DFT results

Calculations on a (100)-oriented surface of Al<sub>4</sub>BiSb<sub>3</sub> (Pmn2<sub>1</sub>) with r²SCAN+rVV10 yield a surface energy of 0.64 J/m².
With r2SCAN, we obtain for the (001) surface of Na2Ti9N12 (C2/m) a surface energy of 0.71 J/m².